Simulation summary

Compound	Symmetry	System	Theory	Density of states within about 0.4 eV of the Fermi level [states/eV per atom]
In3AsSb2	Cm, #8	neutral Sb self-interstitial, 24 atoms per supercell	HSEsol	0.320
HfTa2V3C6	P4mm	-	r2SCAN	0.476
L12 TiPt3	Pm-3m, #221	Zr at the Ti position, Zr doping level: 12.5%	LDA	0.721
Ba2Au4Ga3Sn	P-4m2	neutral Ga vacancy (4-fold site), 30-atom cell	PBEsol	0.494